First-principles data

compound  case  method  remark  result
a free-standing (011) film of 8 cation layers cut from polar orthorhombic (Pca21) ZrO2  polar axis c, 1×2 cell, with 1 × (O²⁻ added on the positive face and O²⁻ taken off on the negative face) per 76 Å² cell  r2SCAN+rVV10  not checked against measurements  cation sublattice layer spacing L7–L8 (L1 at the positive face of the polarization P) 1.616 Å
a free-standing (011) film of 8 cation layers cut from polar orthorhombic (Pca21) HfO2  polar axis c, with 1 × (O replaced by NH) on each face per 37 Å² cell  r2SCAN+rVV10  not checked against measurements; it may have no barrier to the lower form; only metastable  cation sublattice layer spacing L7–L8 (L1 at the positive face of the polarization P) 1.535 Å
free-standing (210) slab of antipolar orthorhombic (Pbca) Hf₀.₅Zr₀.₅O₂ with 8 cation layers  indexed on a 10.0 × 5.2 × 5.1 Å cell, Hf and Zr in alternate planes, bare  r2SCAN+rVV10  not checked against measurements  interlayer spacing between cation layers 7 and 8 (numbered from the surface with the higher vacuum level) 1.283 Å
a free-standing (210) film of 16 cation layers cut from rock salt (Fm-3m) MgO  bare  r2SCAN+rVV10  not checked against measurements  cation interlayer distance d_7,8, counted from the surface and averaged over the two sides of the slab 0.938 Å; cation interlayer distance d_8,9, counted from the surface and averaged over the two sides of the slab 0.931 Å